| Compound | Space group | Case | expt. | Method | Result |
|---|---|---|---|---|---|
| K2Tl2Se3S | Fmm2 | - | - | PET-OMAD-S (machine-learned potential) | arithmetic mean of the Voigt and Reuss shear moduli 10.46 GPa; VRH Young's modulus 27.04 GPa; ω_max(Γ) of the simulation cell 255.7 1/cm; energy of mixing ΔE_mix (reference states: KTlSe2 and KTlS2, both in space group I4/mcm) 3.664 meV/atom; Poisson's ratio (Hill) 0.293; vL (polycrystal) 2.510 km/s |
| α-boron | R-3m, rhombohedral | at 10 GPa | B (amorphous) at ambient pressure: Young's modulus 441 GPa; B (phase not stated) at ambient pressure: shear modulus 170 GPa (296 K, fiber) | DFT-PBEsol | arithmetic mean of the Voigt and Reuss shear moduli 220.7 GPa; VRH Young's modulus 514.1 GPa; C11 543.6 GPa; C12 137.0 GPa; C13 67.43 GPa |